Simulation summary

- uncovered (110) face of molybdenum, surface Mo atom (bonded to 10 Mo, and to Zn of the adsorbate; level with the adsorbate-free surface's top heavy atom; one of 3 alike) beside intact adsorbed ZnEt2, coverage 0.89 per nm²: PBEsol ΔSCF on r2SCAN+rVV10 geometries (remark: its lab check passed, but had no case like this; at best metastable, as a reacted form is lower) core-level Mo 3d5/2 binding energy (from the Fermi level, calibrated to one measured line) 227.69 eV, core-level Mo 3d5/2 binding-energy shift (relative to the substrate's own line) -0.21 eV